MnNi3Co2 (Amm2) was studied in r2SCAN, where its DOS within ~0.2 eV of E_F equals 0.641 states/eV per atom, its spin polarization near the Fermi level equals -56.12 % and its largest local spin magnetic moment μ_spin equals 3.516 Bohr magnetons. Within LDA, Pt5Ta3 (Cmmm) is found to have a DOS within ~0.2 eV of E_F of 0.685 states/eV per atom. Within HSE06, PdHf2As4 (P-4m2) is found to have a DOS within ~0.2 eV of E_F of 0.256 states/eV per atom. Within rVV10, CoFe7 (Fm-3m) is found to have a DOS within ~0.2 eV of E_F of 1.624 states/eV per atom, a spin polarization near the Fermi level of 21.28 % and a largest local spin magnetic moment μ_spin of 1.215 Bohr magnetons. Within LDA, InMn2N (P6_3/mmc) (remark: not the ground state) is found to have a DOS within ~0.2 eV of E_F of 0.947 states/eV per atom, a spin polarization near the Fermi level of -31.18 % and a largest local spin magnetic moment μ_spin of 1.209 Bohr magnetons. Within LDA, Al4Cu2Rh (Cmmm) (-2% isotropic strain within the (001) plane) is found to have a DOS within ~0.2 eV of E_F of 0.246 states/eV per atom. Within rSCAN, BiIn2Ni3 (P6/mmm) is found to have a DOS within ~0.2 eV of E_F of 0.672 states/eV per atom. CrTiP (P-62m) (+1.6% isotropic strain within the (0001) plane) was studied in HSE06, where its DOS within ~0.2 eV of E_F equals 0.300 states/eV per atom, its E_strained − E_unstrained equals 9.347 meV/atom and its mean in-plane normal stress in the tension-positive convention equals 7.253 GPa. Within r2SCAN, Ti2TaRu (Ama2) is found to have a DOS within ~0.2 eV of E_F of 0.983 states/eV per atom. W5Ti (C2/m) was studied in r2SCAN, where its DOS within ~0.2 eV of E_F equals 0.446 states/eV per atom, its G_VRH equals 126.0 GPa, its polycrystalline Young's modulus (Hill) equals 328.1 GPa, its ν_VRH equals 0.302, its longitudinal acoustic velocity (polycrystalline average) equals 5.125 km s⁻¹ and its polycrystalline transverse sound velocity equals 2.729 km s⁻¹. Pd2Ge (P6_3/mmc) (at the lattice parameters of Pd2Sn) was studied in LDA, where its DOS within ~0.2 eV of E_F equals 0.692 states/eV per atom. CuPt5P (P4/mmm) (uniaxially strained by +2.4% along [100]) was studied in PBEsol, where its DOS within ~0.2 eV of E_F equals 0.790 states/eV per atom, its E_strained − E_unstrained equals 3.696 meV/atom and its uniaxial stress (tension positive) equals 3.802 GPa. Within r2SCAN, Ir2Ni3Si5 (C2/m) is found to have a DOS within ~0.2 eV of E_F of 0.368 states/eV per atom. ScCaSb2 (I4/mmm) was studied in LDA, where its DOS within ~0.2 eV of E_F equals 0.770 states/eV per atom. NbZrSe4 (P2/m) was studied in r2SCAN+rVV10, where its DOS within ~0.2 eV of E_F equals 0.419 states/eV per atom. InPtSi (P4/nmm) (uniaxially strained by -0.75% along [110]) was studied in vdW-DF2, where its DOS within ~0.2 eV of E_F equals 0.328 states/eV per atom.